{"formula": "trigonal Li-Sc-Ru compound LiSc3Ru2", "sg": "P-3m1, #164", "xc": "r2SCAN", "average volume per atom [Å^3/atom]": 16.9}
{"formula": "monoclinic iron boride Fe5B2", "sg": "C2/c, #15", "xc": "r2SCAN+rVV10", "enthalpy of formation [eV atom⁻¹]": -0.15}
{"formula": "rhombohedral InZnAsTe", "sg": "R3m, #160", "xc": "r2SCAN+rVV10", "calculated energy gap [eV]": 0.64}
{"formula": "tetragonal niobium gallium boride Nb5GaB2", "sg": "I4/mcm, #140", "xc": "r2SCAN", "mass density [g/cm³]": 7.95, "formation energy with respect to competing phases [meV per atom]": 18, "cohesive energy of the solid [eV atom⁻¹]": 6.49, "density of states at the Fermi energy [per eV per atom]": 0.48}
{"formula": "tetragonal sodium aluminum selenide NaAlSe2", "sg": "I4/mcm, #140", "xc": "r2SCAN", "enthalpy of formation [eV atom⁻¹]": -1.21}
{"formula": "wurtzite-derived CdGeN2", "xc": "G0W0 with the Wannier-Mott model (from r2SCAN)", "remark": "with the binding by the Wannier-Mott model", "calculated G0W0+BSE optical gap [eV]": 2.24, "lowest G₀W₀-BSE excitation energy at Q = 0 [eV]": 2.28}
{"formula": "orthorhombic potassium lanthanum tantalum oxide KLaTa2O7", "sg": "Amm2, #38", "xc": "r2SCAN", "average volume per atom [Å^3/atom]": 15.2}
{"formula": "tetragonal cadmium manganese gallium selenide CdMnGa4Se8", "sg": "P-4, #81", "xc": "Boltzmann equation in r2SCAN+rVV10", "Wigner coherence term as a fraction of the total lattice thermal conductivity at 300 K (r2SCAN, Boltzmann transport) [%]": 2.00, "mean phonon Γ/ω at 300 K (r2SCAN BTE) [%]": 0.90}
{"formula": "SnS2", "sg": "Fdd2", "xc": "r2SCAN+rVV10", "magnetic moment [μ_B/atom]": 0.00}
{"formula": "monoclinic SnCdAg2Se2S2", "sg": "C2, #5", "xc": "r2SCAN", "mass density [g/cm³]": 5.30, "formation energy with respect to competing phases [meV per atom]": 4, "cohesive energy of the solid [eV atom⁻¹]": 3.06}
{"formula": "orthorhombic strontium manganese oxide Sr2Mn2O5", "sg": "Pbam, #55", "xc": "HSE06", "calculated lowest direct bandgap [eV]": 3.15, "calculated band gap with SOC [eV]": 3.14}
{"formula": "Ca2TeSe", "sg": "R3m", "case": "temperature: 300, grain: 20", "xc": "Boltzmann equation in PBEsol", "average phonon thermal conductivity at 300 K from Boltzmann transport with the PBEsol functional [W/(m·K)]": 1.70, "PBEsol Boltzmann-transport lattice thermal conductivity κl along the lowest-κ direction at 300 K [W/(m·K)]": 1.15, "ratio of κph in the most conductive direction to that in the least conductive (300 K, Boltzmann equation, PBEsol)": 1.71, "PBEsol-BTE average phonon linewidth normalized by frequency at 300 K [%]": 2.75, "ratio of off-diagonal to total phonon thermal conductivity at 300 K in a PBEsol BTE calculation [%]": 3.78, "κl,avg (300 K, grain size 20 nm, BTE/PBEsol) [W/(m·K)]": 1.11}